Computed values

r2SCAN+rVV10 predicts that ordered Ge0.5Sn0.5Se0.75Te0.25 [#38] has a theoretical density of 5.972 g/cm³, a mean nearest-neighbour distance of 2.649 angstrom, an a-axis lattice constant of 8.430 angstrom, a lattice parameter b of 4.223 angstrom, a lattice constant c of 11.67 angstrom and a mean bond length at the Ge site for 5-fold coordination of 2.901 angstrom.
r2SCAN+D3(BJ) gives HgMg5O6 [#12] a theoretical density of 5.745 g/cm³, a mean nearest-neighbour distance of 2.094 angstrom, an a-axis lattice constant of 15.91 angstrom, a lattice parameter b of 3.034 angstrom, a lattice constant c of 5.296 angstrom and a lattice angle β of the conventional cell of 109.0 degrees.
r2SCAN meta-GGA gives CaLa2Ag3Au3 [P-62m] a theoretical density of 9.420 g/cm³, a mean nearest-neighbour distance of 2.908 angstrom, an a-axis lattice constant of 8.201 angstrom, a lattice constant c of 3.730 angstrom, a mean bond length at the Ag site for 3-fold coordination of 2.735 angstrom and a mean bond length at the Au site for 3-fold coordination of 2.735 angstrom.
r2SCAN meta-GGA predicts that AgAuRhZn3 [#139] has a theoretical density of 11.30 g/cm³, a mean nearest-neighbour distance of 2.643 angstrom, an a-axis lattice constant of 4.247 angstrom, a lattice constant c of 19.68 angstrom, a mean bond length at the Au site for 14-fold coordination of 2.904 angstrom and a mean bond length at the Ag site for 14-fold coordination of 2.898 angstrom.
GGA-PBEsol gives AgCu5Sb2Sn2 [#6] a theoretical density of 8.685 g/cm³, a mean nearest-neighbour distance of 2.607 angstrom, an a-axis lattice constant of 5.689 angstrom, a lattice parameter b of 4.007 angstrom, a lattice constant c of 7.745 angstrom and a lattice angle β of the conventional cell of 101.0 degrees.
r2SCAN meta-GGA predicts that MoRh8 [#139] has a theoretical density of 12.23 g/cm³, a mean nearest-neighbour distance of 2.659 angstrom, an a-axis lattice constant of 8.094 angstrom, a lattice constant c of 3.812 angstrom and a mean bond length at the Rh site for 12-fold coordination of 2.700 angstrom.
r2SCAN meta-GGA predicts that In2GaBP4 [Pmm2] has a theoretical density of 4.431 g/cm³, a mean nearest-neighbour distance of 2.234 angstrom, an a-axis lattice constant of 3.804 angstrom, a lattice parameter b of 7.634 angstrom, a lattice constant c of 5.602 angstrom and a mean bond length at the Ga site for 4-fold coordination of 2.390 angstrom.
r2SCAN meta-GGA gives AlGaIn4Zr6 [#139] a theoretical density of 7.292 g/cm³, a mean nearest-neighbour distance of 3.030 angstrom, an a-axis lattice constant of 4.398 angstrom, a lattice constant c of 25.98 angstrom, a mean bond length at the Al site for 12-fold coordination of 3.004 angstrom and a mean bond length at the Ga site for 12-fold coordination of 3.004 angstrom.
r2SCAN meta-GGA predicts that Ta2Hf2C3 [C2/m] has a theoretical density of 13.59 g/cm³, a mean nearest-neighbour distance of 2.183 angstrom and a mean bond length at the Hf site for 4-fold coordination of 2.263 angstrom.
r2SCAN meta-GGA gives Au2Co3Cu2Sc2 [#42] a theoretical density of 9.984 g/cm³, a mean nearest-neighbour distance of 2.543 angstrom, an a-axis lattice constant of 4.781 angstrom, a lattice parameter b of 13.11 angstrom, a lattice constant c of 8.363 angstrom and a mean bond length at the Cu site for 13-fold coordination of 2.827 angstrom.
HSE06 hybrid DFT gives ordered Sr0.5Ca0.5O3 [#5] a theoretical density of 3.471 g/cm³, a mean nearest-neighbour distance of 1.685 angstrom, a mean bond length at the Sr site for 12-fold coordination of 2.773 angstrom and a mean bond length at the Ca site for 12-fold coordination of 2.696 angstrom.
r2SCAN meta-GGA gives Ti4Co4Cu4Ga2AlIn [I-42m] a theoretical density of 7.645 g/cm³, a mean nearest-neighbour distance of 2.523 angstrom, an a-axis lattice constant of 5.934 angstrom, a lattice constant c of 11.88 angstrom, a mean bond length at the Al site for 8-fold coordination of 2.504 angstrom and a mean bond length at the In site for 8-fold coordination of 2.678 angstrom.
HSE06 hybrid DFT predicts that CaGa2O7P2 [#155] has a theoretical density of 3.297 g/cm³, a mean nearest-neighbour distance of 1.725 angstrom, an a-axis lattice constant of 5.039 angstrom, a lattice constant c of 24.29 angstrom and a mean bond length at the P site for 3-fold coordination of 1.628 angstrom.
r2SCAN meta-GGA gives ordered Sr0.5Ca1.5YO3 [#8] a theoretical density of 4.679 g/cm³, a mean nearest-neighbour distance of 2.383 angstrom, an a-axis lattice constant of 17.93 angstrom, a lattice parameter b of 3.411 angstrom, a lattice constant c of 5.922 angstrom and a lattice angle β of the conventional cell of 109.3 degrees.
r2SCAN+D3(BJ) gives S3Se4Te2Y6 [#1] a theoretical density of 4.616 g/cm³, a mean nearest-neighbour distance of 2.762 angstrom, an a-axis lattice constant of 7.186 angstrom, a lattice parameter b of 7.188 angstrom, a lattice constant c of 9.949 angstrom and a mean bond length at the Se site for 3-fold coordination of 2.893 angstrom.
r2SCAN meta-GGA predicts that ordered Zr0.125Ti0.875Se [#8] has a theoretical density of 6.110 g/cm³, a mean nearest-neighbour distance of 2.561 angstrom, an a-axis lattice constant of 12.56 angstrom, a lattice parameter b of 6.981 angstrom, a lattice constant c of 9.060 angstrom and a lattice angle β of the conventional cell of 133.6 degrees.
HSE06 hybrid DFT gives ordered Na1.5Li0.5CO3 [#187] a theoretical density of 2.228 g/cm³, a mean nearest-neighbour distance of 1.670 angstrom, an a-axis lattice constant of 5.146 angstrom, a lattice constant c of 6.369 angstrom, a mean bond length at the Na site for 6-fold coordination of 2.409 angstrom and a mean bond length at the Li site for 6-fold coordination of 2.581 angstrom.
r2SCAN meta-GGA predicts that CdHg6Se4Te8Zn5 [#42] has a theoretical density of 6.803 g/cm³, a mean nearest-neighbour distance of 2.658 angstrom, an a-axis lattice constant of 8.809 angstrom, a lattice parameter b of 8.837 angstrom, a lattice constant c of 37.37 angstrom and a mean bond length at the Zn site for 4-fold coordination of 2.576 angstrom.
r2SCAN meta-GGA predicts that Cu3NiSe3Te [#160] has a theoretical density of 6.007 g/cm³, a mean nearest-neighbour distance of 2.379 angstrom, an a-axis lattice constant of 7.910 angstrom, a lattice constant c of 9.396 angstrom, a mean bond length at the Te site for 4-fold coordination of 2.551 angstrom and a mean bond length at the Se site for 4-fold coordination of 2.361 angstrom.
r2SCAN meta-GGA gives ordered Sn1.25Si0.75GeC [#8] a theoretical density of 5.551 g/cm³, a mean nearest-neighbour distance of 2.127 angstrom, an a-axis lattice constant of 12.20 angstrom, a lattice parameter b of 7.588 angstrom, a lattice constant c of 8.914 angstrom and a lattice angle β of the conventional cell of 132.5 degrees.
GGA-PBEsol predicts that Bi2InMgMn4Pd8 [#12] has a theoretical density of 10.40 g/cm³, a mean nearest-neighbour distance of 2.679 angstrom, an a-axis lattice constant of 15.14 angstrom, a lattice parameter b of 4.479 angstrom, a lattice constant c of 7.782 angstrom and a lattice angle β of the conventional cell of 99.74 degrees.
GGA-PBEsol predicts that Mn6SiGeC2 [I-42m] (remark: doubtful) has a theoretical density of 7.263 g/cm³, a mean nearest-neighbour distance of 1.998 angstrom, an a-axis lattice constant of 5.153 angstrom, a lattice constant c of 7.823 angstrom, a mean bond length at the Ge site for 8-fold coordination of 2.475 angstrom and a mean bond length at the Si site for 8-fold coordination of 2.450 angstrom.
r2SCAN meta-GGA gives Mg3SiGe [Pmc21] a theoretical density of 2.980 g/cm³, a mean nearest-neighbour distance of 2.635 angstrom, an a-axis lattice constant of 4.065 angstrom, a lattice parameter b of 6.904 angstrom, a lattice constant c of 6.897 angstrom and a mean shortest distance from Si to any other atom of 2.404 angstrom.
HSE06 hybrid DFT gives TeSO4 [Ima2] a theoretical density of 4.056 g/cm³, a mean nearest-neighbour distance of 1.645 angstrom, an a-axis lattice constant of 6.547 angstrom, a lattice parameter b of 12.36 angstrom, a lattice constant c of 4.526 angstrom and a mean bond length at the S site for 3-fold coordination of 1.533 angstrom.
GGA-PBEsol gives ordered HgSi0.75Ge0.25S [#8] a theoretical density of 7.178 g/cm³, a mean nearest-neighbour distance of 2.530 angstrom, an a-axis lattice constant of 10.32 angstrom, a lattice parameter b of 6.662 angstrom, a lattice angle β of the conventional cell of 92.37 degrees and a mean bond length at the Ge site for 3-fold coordination of 2.494 angstrom.
GGA-PBEsol predicts that FeMn12NiPd2 [#38] (remark: doubtful) has a theoretical density of 9.360 g/cm³, a mean nearest-neighbour distance of 2.420 angstrom, an a-axis lattice constant of 8.062 angstrom, a lattice parameter b of 5.031 angstrom, a lattice constant c of 8.632 angstrom and a mean bond length at the Fe site for 12-fold coordination of 2.519 angstrom.
r2SCAN meta-GGA predicts that NbP4 [#15] has a theoretical density of 4.148 g/cm³, a mean nearest-neighbour distance of 2.263 angstrom, an a-axis lattice constant of 5.395 angstrom, a lattice parameter b of 11.48 angstrom, a lattice constant c of 5.993 angstrom and a lattice angle β of the conventional cell of 110.8 degrees.
GGA-PBEsol predicts that AsIn8N4P2Sb [#8] has a theoretical density of 6.046 g/cm³, a mean nearest-neighbour distance of 2.317 angstrom, an a-axis lattice constant of 26.47 angstrom, a lattice parameter b of 3.837 angstrom, a lattice constant c of 6.695 angstrom and a lattice angle β of the conventional cell of 94.99 degrees.
r2SCAN meta-GGA gives ordered VMoSi3.5Ge0.5 [#8] a theoretical density of 5.902 g/cm³, a mean nearest-neighbour distance of 2.569 angstrom, an a-axis lattice constant of 7.835 angstrom, a lattice parameter b of 4.499 angstrom, a lattice constant c of 8.987 angstrom and a lattice angle β of the conventional cell of 90.04 degrees.
r2SCAN meta-GGA predicts that PbRhSc3SiY3 [#174] has a theoretical density of 5.678 g/cm³, a mean nearest-neighbour distance of 2.925 angstrom, an a-axis lattice constant of 7.699 angstrom, a lattice constant c of 4.215 angstrom, a mean bond length at the Si site for 9-fold coordination of 3.034 angstrom and a mean bond length at the Pb site for 9-fold coordination of 3.166 angstrom.
GGA-PBEsol gives CdIn3P3Se3Zn2 [#8] a theoretical density of 5.103 g/cm³, a mean nearest-neighbour distance of 2.445 angstrom, an a-axis lattice constant of 7.154 angstrom, a lattice parameter b of 12.40 angstrom, a lattice constant c of 7.140 angstrom and a lattice angle β of the conventional cell of 109.5 degrees.
r2SCAN meta-GGA predicts that Cs2CuI6Mn [#139] has a theoretical density of 4.774 g/cm³, a mean nearest-neighbour distance of 2.931 angstrom, an a-axis lattice constant of 8.329 angstrom, a lattice constant c of 11.49 angstrom and a mean shortest distance from I to any other atom of 2.642 angstrom.